compound & space group & functional & index of refraction at 589 nm (excitons included) \\
\hline
SnBi2ZrO6 & R3 & HSE06+BSE & 2.874 \\
hexagonal KLuO₂ & P6₃/mmc & HSE06+BSE & 1.944 \\
monoclinic I₆MgSr₂ & C2/m & HSE06+BSE & 2.178 \\
rhombohedral H₆RaSn & R3̄ & HSE06+BSE & 2.404 \\